Calculated properties

LiBeP (P4/nmm), element: P / r²SCAN-L / average ³¹P isotropic shielding 758 ppm / spread in σ_iso(³¹P) between sites 0 ppm